formula  space group  system  functional  remark  result
AuVCl6  R-3, rhombohedral  -  r2SCAN+U+rVV10  -  net magnetic moment 0.00 μB/atom
KInTe2  I4/mcm, tetragonal  -  r2SCAN+rVV10  -  bulk modulus 22 GPa
VFeP  Pnma, orthorhombic  -  r²SCAN  -  shear modulus 138 GPa; Young's modulus 345 GPa
TiNb4Te8  P6_3/mmc, hexagonal  -  GGA-PBEsol  -  formation energy -0.55 eV/atom
Ni3TiO5  P3, trigonal  -  r2SCAN+U  the magnetic order is undecided  largest atomic moment 1.67 μB; lead of parallel spins over the best other order -75 meV per magnetic atom
hexagonal perovskite Ba3LaRu2O9  -  -  r²SCAN  -  theoretical band gap 0.77 eV
SrMn3O4  Cc  (100) surface  r2SCAN+U  -  surface energy 0.85 J/m2
Li2NiGeO4  Imma  -  r2SCAN+U  -  largest atomic moment 1.65 μB; magnetisation 0.00 T; lead of parallel spins over the best other order -122 meV per magnetic atom